compound; space group; functional; ΔE_f [eV atom⁻¹]
ordered Ga₀.₅Al₁.₅O₃; Imma, No. 74; HSE06; -2.83